SrMgF<sub>4</sub> (strontium magnesium fluoride) [P4/mmm] by HSE06@PBE -> calculated band gap E<sub>g</sub> 7.79 eV